perovskite SrZrO3/BaZrO3 (110) superlattice, 1 and 1 cation planes in turn, stress-free, space group P42/nmc, pseudocubic axes a ≤ b / r2SCAN+rVV10 (remark: not checked against measurements; functionals disagree on whether it's polar) / ionic polarization from formal charges 0.0 μC/cm²
rutile TiO2 with 1 Ga for Ti and 1 Sb for Ti in 16 formula units, lowest arrangement found, stress-free, space group Fmm2, the ideal rutile cell's axes a ≤ b / PBEsol (remark: not checked against measurements; the cell is polar, so this may be a frozen ferroelectric's response; its symmetry isn't settled; undoped rutile TiO2 comes out much too soft; includes local shifts around the defects) / ionic polarization from formal charges 2.6 μC/cm²
perovskite SrTiO3/SrZrO3 (110) superlattice, 1 and 3 cation planes in turn, stress-free, space group P21, pseudocubic axes a ≤ b / PBEsol (remark: not checked against measurements; the cell is polar, so this may be a frozen ferroelectric's response; omits the quantum motion that keeps real SrTiO3 non-polar) / ionic polarization from formal charges 7.9 μC/cm²
rutile TiO2 with 2 Al for Ti and 1 O vacancy in 8 formula units, lowest arrangement found, (110) film strained 50% of the way to the lattice of RuO2, space group Cm, the ideal rutile cell's axes a ≤ b / LDA (remark: not checked against measurements; the film keeps a shear from its dopants' order; undoped rutile TiO2 comes out much too soft; includes local shifts around the defects) / ionic polarization from formal charges 12.9 μC/cm²
Sr-deficient perovskite SrZrO3 with 1 Sr-site vacancy and 2 Sr-site La per 8 f.u., lowest arrangement found, stress-free, space group Pm, pseudocubic axes a ≤ b ≤ c / LDA (remark: not checked against measurements; the cell is polar, so this may be a frozen ferroelectric's response; includes local shifts around the defects) / ionic polarization from formal charges 4.6 μC/cm²
anatase-phase TiO2 in which 2 La and 1 W replace Ti atoms in a cell of 16 formula units, lowest arrangement found, stress-free, space group P1, the ideal anatase cell's axes a ≤ b / LDA (remark: not checked against measurements; the cell is polar, so this may be a frozen ferroelectric's response; includes local shifts around the defects) / ionic polarization from formal charges 4.0 μC/cm²
perovskite BaTiO3 with 1 Zn for Ti and 2 Nb for Ti in 8 formula units, lowest arrangement found, stress-free, space group Cm, pseudocubic axes a ≤ b ≤ c / r2SCAN+rVV10 (remark: not checked against measurements; the cell is polar, so this may be a frozen ferroelectric's response; includes local shifts around the defects) / ionic polarization from formal charges 17.6 μC/cm²